| crystal | space group | system | theory | work function [eV] |
|---|---|---|---|---|
| Rh2ZnB | Cmcm | (110) surface, 13.9 Å film | r2SCAN | 4.19 |
| Ba$_2$BiCu$_2$S$_5$(010) surface | C2/m | d$_{slab}$ = 6.0 Å | optB88-vdW | 4.29 |
| Ni$_3$Sb(100) surface | I4/mmm | d$_{slab}$ = 3.7 Å | r2SCAN | 4.55 |
| N$_3$Sc$_2$Zr$_2$ | - | thin (001)-oriented layer, thickness: approx. 11 Å, indexing: ordered cell, substitution: Sn for outermost Zr | HSE06 | 3.08 |